First-principles data

When Li₂ZnSiTe₄ (space group No. 82) is calculated with r2SCAN+rVV10, the bulk modulus is 32 GPa.
We ran DFT (r2SCAN) on Ba₃Lu₄O₉ (space group No. 146) and found that its bulk modulus is 120 GPa.
When KLaTa2O7 (space group Amm2) is calculated with DFT (r2SCAN), the bulk modulus is 82 GPa.
We ran r2SCAN+rVV10 on SnGe₂As₃ (space group No. 12) and found that its bulk modulus is 33 GPa.